DFT (PBEsol) gives a neutral As vacancy (VAs) (site 4 of 4) in ordered In0.8Al0.2P0.2As0.8 (Cm, monoclinic) (30-atom cell, from the pure elements) (remark: doubtful) a defect formation enthalpy ΔHf of 2.58 eV.
DFT (PBEsol) predicts that Hf3Zr2Mn (Cmmm, orthorhombic) (remark: without LO-TO splitting) has a highest-frequency Γ mode without LO–TO splitting of 247 cm⁻¹.
DFT (r2SCAN) gives a (110)-oriented film of lead hexafluorozirconate (about 9 Å thick) a calculated energy gap of 5.82 eV.
DFT (r2SCAN) gives a substitutional Ga impurity at the Mg site (GaMg) (site 1 of 2) in Mg3Pb5S8 (Amm2, orthorhombic) (1 in 6) a lattice constant a of 5.836 Å, a length of lattice vector b of 8.021 Å, a unit cell dimension c of 16.16 Å, an avg. dopant–NN distance (6 neighbors) of 2.854 Å and a change in cell volume per atom of 0.505 %.
hybrid DFT (HSE06) predicts that the (110) surface of HfCu2In (Fm-3m) (6.7 Å film) (remark: doubtful: it includes the strain energy of another functional's geometry) has a surface energy per unit area of 1.59 J/m^2.
hybrid DFT (HSE06) predicts that a (11-20)-oriented surface of ordered Cd0.25Zn0.75Se0.5Te0.5 (R3m, rhombohedral) (10.5 Å film) has an average nearest-neighbor distance of 2.525 Å, a separation of the film's two opposite outermost atomic planes of 9.128 Å and a minimum interatomic distance of 2.388 Å.
DFT (r2SCAN) gives Ni substituting for Ir in Y5Ir3 (P63/mcm) (1 in 12) a density of states N(E) averaged over approximately EF ± 0.4 eV of 0.700 states/eV per atom.
hybrid DFT (HSE06) gives a (100)-oriented film of MgYAl4 (about 9 Å thick ({11-20} on the underlying hexagonal axes)) a density of states N(E) averaged over approximately EF ± 0.2 eV of 0.384 states/eV per atom.